Calculated properties

Compound, Space group, System, Functional, Mean in-plane tensile surface stress [N/m]
Bi2Ca2Ba2O, "I4/mmm, no. 139", "(210) slab, Bi2Ca2Ba2O-terminated, with Bi2Ca2Ba2O beneath", r2SCAN+rVV10, 0.2
Sc4O5, "I4/m, no. 87", "(001) slab, Sc4O5-terminated, with Sc4O5 beneath", DFT-r2SCAN, 2.4
SnTlPS4, "Pna21, no. 33", "(100) slab, terminated by 2 S, with P beneath", r2SCAN+rVV10, 0.3
MnYSe3, "Pnma, no. 62", "(001) slab, Se-terminated, with Y beneath", DFT-r2SCAN, 0.6
BaCN2, "R-3c, no. 167", "(10-10) slab, N-terminated, with Ba beneath", DFT-r2SCAN, 0.4
Ag3InP2O8, "C2/m, no. 12", "(110) slab, terminated by AgO (out of AgPO), with P (out of AgPO) and 2 O beneath", DFT-r2SCAN, 0.7
ZrMn4Al8, I4/mmm, "(110) surface, ending in half a plane of Mn over 2 Al", DFT-r2SCAN, 1.2
RuAuF6, "R-3, no. 148", "(11-20) slab, F-terminated, with F, F and AuRu beneath", DFT-r2SCAN, 0.1
D019 Rh3Mo, -, "(0001) slab, Rh3Mo-terminated, with Rh3Mo beneath", DFT-r2SCAN, 3.5
beta-WB, "Cmcm, no. 63", "(111) slab, B-terminated, with W beneath", DFT-r2SCAN, 6.1
NiAs-type IrSb, -, "(0001) slab, terminated by a half-occupied layer of Sb, with Ir beneath", DFT-r2SCAN, 4.7
Al8Mn4Y, "I4/mmm, no. 139", "(110) slab, terminated by a half-occupied layer of Mn, with 2 Al beneath", DFT-r2SCAN, 0.9
CrB-type SrSi, Cmcm, "(110) surface, ending in Sr over Si", DFT-r2SCAN, 1.1
Na2UTe2O10, C2/m, "(100) surface, ending in Na over O", DFT-r2SCAN, -0.7
SnFeF4, "P-1, no. 2", "(101) slab, terminated by a half-occupied layer of Fe, with F beneath", r2SCAN+U, -0.5
Zn3ZrMg, "Cmcm, no. 63", "(021) slab, terminated by Zn (out of ZrZn), with Zr (out of ZrZn) and Zn beneath", DFT-r2SCAN, 1.3
Ca3AlP3, Pnma, "(100) surface, ending in P over Ca", DFT-r2SCAN, 0.8
Co2YGe2, "I4/mmm, no. 139", "(101) slab, terminated by a half-occupied layer of Y, with Co beneath", DFT-r2SCAN, 0.0
Al4CoSc2Ge2, "I4/mmm, no. 139", "(001) slab, Sc-terminated, with Ge beneath", DFT-r2SCAN, 0.5
Sn2Mn3, "Pnma, no. 62", "(101) slab, Sn-terminated, with 2 Mn beneath", DFT-r2SCAN, 0.1
Ti3SrBa2O9, "Cmm2, no. 35", "(010) slab, terminated by a half-occupied layer of O, with BaTiO, 2 O and SrTiO beneath", DFT-r2SCAN, -0.4
galena (PbS), -, "(100) slab, PbS-terminated, with PbS beneath", r2SCAN+rVV10, 0.3
Hf6ScN8, "Fm-3m, no. 225", "(110) slab, terminated by a half-occupied layer of Hf4N4, with ScHf2N4 beneath", DFT-r2SCAN, -0.5
In8Mg, "I4/mmm, no. 139", "(110) slab, terminated by 3 In, with MgIn2 beneath", DFT-r2SCAN, 1.6
Co3Fe, "P4/mmm, no. 123", "(100) slab, terminated by a half-occupied layer of Co, with FeCo beneath", DFT-r2SCAN, 0.7
La9Al3O2, P-3m1, "(0001) surface, ending in La3Al over O", DFT-r2SCAN, 1.2
SrZn2Sn2, P21/m, "(100) surface, ending in Zn over SrZnSn", DFT-r2SCAN, 1.0
URhGa5, P4/mmm, "(112) surface, ending in 2 Ga over URhGa", DFT-r2SCAN, 1.1
NaCl-type ThSb, -, "(111) slab, terminated by a half-occupied layer of Th, with Sb beneath", r2SCAN+rVV10, 0.1
C15 Al2Tb, -, "(100) slab, terminated by a half-occupied layer of Al, with Tb beneath", DFT-r2SCAN, 1.7
CuNb2O6, Pbcn, "(001) surface, ending in O over O and O", DFT-r2SCAN, 1.6
Bi3AsSe3, "P21/m, no. 11", "(100) slab, Se-terminated, with Bi beneath", r2SCAN+rVV10, 0.4